First-principles data

Compound	Space group	Functional	Remark	Result
Ca2AlSbO6	Fm-3m, no. 225	MS2	doubtful: it includes the strain energy of another functional's geometry	formation energy from the elements -2.57 eV per atom
SrCd2P2	P-3m1, no. 164	MACE-MPA-0 (machine-learned potential)	-	Hill-averaged shear modulus G_H 29.30 GPa; E_Hill 74.99 GPa; C11 104.8 GPa; C12 42.84 GPa; C13 33.58 GPa; C33 85.41 GPa